compound; space group; case; functional; remark; result
Fe2ZrSr3O9; P-3m1; Rh_Fe, 1 in every 6 substituted; DFT-LDA; -; "density of states within about 0.4 eV of the Fermi level 0.259 states/eV per atom; spin polarisation near the Fermi level -15.64 %; net spin moment of the cell 17.69 μB; largest spin moment on one atom 3.094 μB"
Sc6BSe5; C2/m; S_Se (site 3 of 3), 1 in every 15 substituted; DFT (PBEsol); -; density of states within about 0.4 eV of the Fermi level 0.416 states/eV per atom
GaNiMgSr; R3m; La_Sr, 1 in every 8 substituted; GAM; -; density of states within about 0.4 eV of the Fermi level 0.722 states/eV per atom
HfWTi2O8; Cmmm; -; DFT (PBEsol); -; "density of states within about 0.4 eV of the Fermi level 0.527 states/eV per atom; shear modulus (Hill average) 98.91 GPa; Young's modulus (Hill average) 260.3 GPa; Poisson's ratio (Hill average) 0.316; longitudinal speed of sound in a polycrystal 7.084 km/s; transverse speed of sound in a polycrystal 3.677 km/s"
VAuAg2Te4; P-42m; -; HSE06 hybrid DFT; -; median energy of the optical transitions 4.065 eV
3R-niobium(IV) selenide; -; Cl_Se (site 1 of 2), 1 in every 32 substituted; r2SCAN+D3(BJ); doubtful: the cells may differ in a second way, such as a distortion that only some of them made, so their differences needn't come from the stated change; density of states within about 0.4 eV of the Fermi level 0.612 states/eV per atom
SnCsTe2S; P-1; -; DFT (PBEsol); -; "calculated widest gap near the Fermi level 0.530 eV; calculated gap between filled and empty levels 0.530 eV"
Mg3Y2Au4; P-3m1; (10-10) surface, 12.3 Å film; DFT (PBEsol); doubtful: the cell's symmetry or starting geometry may have kept it from a lower structure; work function 3.29 eV
(10-10) CuAu2 surface; P-62m; 13.0 Å thick layer; r2SCAN+D3(BJ); -; work function 4.94 eV
SrLaAuSTe2; Cmcm; -; HSE06 hybrid DFT; -; calculated smallest direct gap 1.457 eV
BiIn2Se4; Imma; Sb_Se (next to 1 Bi and 3 In), 1 in every 16 substituted; TM; -; density of states within about 0.4 eV of the Fermi level 0.221 states/eV per atom
strontium metavanadate (SrV2O6); C2/m; (010)-oriented surface, 3.6 Å thick layer; r2SCAN meta-GGA; -; ionization potential 7.22 eV
Cd5S2Se3; Imm2; (100) surface, 6.3 Å film; DFT (PBEsol); -; surface energy 0.40 J/m2
Ta4NbC5; -; (001) film, about 9 Å thick, with V for the outermost Ta; r2SCAN meta-GGA; -; calculated band gap 0.00 eV
TaS2; R-3m; Mn substituting for Ta, 1 in 8; r2SCAN+rVV10; doubtful; net spin moment of the cell 4.494 μB
Ge5Si2; Imm2; -; r2SCAN meta-GGA; -; "lattice constant a 3.964 Å; lattice constant b 27.71 Å; lattice constant c 5.593 Å"
Co2AlGe2; P-3m1; (0001) surface, 9.4 Å film; DFT-LDA; doubtful: it includes the strain energy of another functional's geometry; surface energy 1.31 J/m2
Ga8CuMg2; Cmmm; Cd_Ga (site 1 of 3), 1 in every 24 substituted; r2SCAN meta-GGA; -; "lattice constant a 5.918 Å; lattice constant b 5.943 Å; lattice constant c 10.91 Å; mean distance from the doped site to its 12 nearest neighbours 2.999 Å; change in volume per atom 0.870 %"
NbPt8; I4/mmm; -; SevenNet-l3i5 (machine-learned potential); -; volume 15.9 Å³/atom
Al2Bi2BaO7; R32; -; vdW-DF2; -; formation energy -2.50 eV/atom
ordered GaTe0.5S0.5; -; Si_Ga (next to 1 Ga, 1 S and 2 Te) in a sheet, 1 in every 16 substituted; SOGGA; doubtful; work function 3.67 eV
Cu2Pt2Zr7Hf; Cm; -; DFT (PBEsol); -; formation energy -0.43 eV/atom
AlAg2Mn2S6; -; (010)-cut slab, around 10 Å in thickness, indices relative to the ordered structure's axes; r2SCAN meta-GGA; -; calculated band gap 0.19 eV
AlGa3In4P8; Pm; Ga_P^× (site 6 of 8), 32-atom supercell, referenced to the pure elements; r2SCAN meta-GGA; doubtful; formation energy 2.85 eV
(110) In4AgLa5 surface; P4/mmm; 7.8 Å thick layer; r2SCAN+SOC; -; calculated band gap 0.00 eV
ordered MgIn4.5Ga0.5; P4/mmm; In_i^×, 24-atom supercell, referenced to the pure elements; DFT (PBEsol); -; formation energy 0.43 eV
Ni5Si3; P63/mcm; Fe_Ni (8-fold site), 1 in every 20 substituted; r2SCAN meta-GGA; -; substitution energy 0.68 eV
TlMoOI4; C2; -; rVV10; not the ground state; volume 32.1 Å³/atom
Y3MgC; Pm-3m; -; DFT (PBEsol); -; density of states within about 0.4 eV of the Fermi level 1.021 states/eV per atom
chalcopyrite copper gallium ditelluride; I-42d; Ru_Ga, 1 in every 10 substituted; HSE06 hybrid DFT; -; "net spin moment of the cell 1 μB; largest spin moment on one atom 0.750 μB"
Pd3Pt3CoAl2; Cm; -; DFT (PBEsol); -; volume 14.0 Å³/atom
diarsenic tritelluride (As2Te3); -; two-dimensional crystal; rMS-RPBEl; -; electron affinity 4.16 eV